Calculated properties

baddeleyite-type HfO₂, defect pair of Hf-site La and a H interstitial
functional: HSE06
binding energy of the complex (energy released on pairing) for La_Hf[0] + Hᵢ[+] -> (La_Hf–Hᵢ)[+]: 0.20 eV
binding energy of the complex (energy released on pairing) for La_Hf[-] + Hᵢ[+] -> (La_Hf–Hᵢ)[0]: 0.43 eV
binding energy of the complex (energy released on pairing) for La_Hf[-] + Hᵢ[-] -> (La_Hf–Hᵢ)[2-]: 0.17 eV

m-ZrO₂, defect pair of Zr-site Nb and a F interstitial
functional: PBE0
remark: Nb_Zr–F_i can rearrange into a lower defect; the host may rearrange around F_i(0); F_i can rearrange into a lower defect
binding energy of the complex (energy released on pairing) for Nb_Zr[+] + Fᵢ[0] -> (Nb_Zr–Fᵢ)[+]: -0.03 eV

alpha-Al₂O₃, defect pair of Al-site Ge and Al-site Hf
functional: HSE06
binding energy of the complex (energy released on pairing) for Fermi energy at the valence band edge: -0.38 eV
binding energy of the complex (energy released on pairing) for Fermi energy at mid-gap: -0.38 eV
binding energy of the complex (energy released on pairing) for neutral defects: 2.92 eV

ordered Hf₀.₅Zr₀.₅O₂ [Pc], defect pair of Hf-site Ta and Zr-site Y, an ordered alloy
functional: PBE0
remark: some electrons of Ta_Hf–Y_Zr(-5) may be the host's own; Ta_Hf–Y_Zr(-5) may not be converged; some electrons of Ta_Hf(-4) may be the host's own
binding energy of the complex (energy released on pairing) for Ta_Hf[4-] + Y_Zr[-] -> (Ta_Hf–Y_Zr)[5-]: -0.37 eV

alpha-quartz SiO2 [P3221], Al on Si's site next to B on Si's site
functional: HSE06
binding energy of the complex (energy released on pairing) for Al_Si[-] + B_Si[0] -> (Al_Si–B_Si)[-]: 0.62 eV
binding energy of the complex (energy released on pairing) for Al_Si[-] + B_Si[-] -> (Al_Si–B_Si)[2-]: -1.12 eV

c-In₂O₃, defect pair of an In vacancy and a F interstitial
functional: PBE0
remark: v_In–F_i(-2) can rearrange into a lower defect; the host may rearrange around v_In–F_i(-2); v_In–F_i can rearrange into a lower defect; F_i can rearrange into a lower defect
binding energy of the complex (energy released on pairing) for V_In[-] + Fᵢ[-] -> (V_In–Fᵢ)[2-]: 0.46 eV

β-Ga₂O₃, defect pair of Ga-site Sn and a native O interstitial
functional: HSE06
binding energy of the complex (energy released on pairing) for Sn_Ga[+] + Oᵢ[+] -> (Sn_Ga–Oᵢ)[2+]: -0.45 eV
binding energy of the complex (energy released on pairing) for Sn_Ga[+] + Oᵢ[2-] -> (Sn_Ga–Oᵢ)[-]: 1.23 eV

3C-SiC [F-43m], interstitial H next to interstitial H
functional: HSE06
binding energy of the complex (energy released on pairing) for Fermi energy at the valence band edge: -0.33 eV
binding energy of the complex (energy released on pairing) for Fermi energy at mid-gap: 0.18 eV
binding energy of the complex (energy released on pairing) for Fermi energy at the conduction band edge: 0.46 eV
binding energy of the complex (energy released on pairing) for neutral defects: 2.40 eV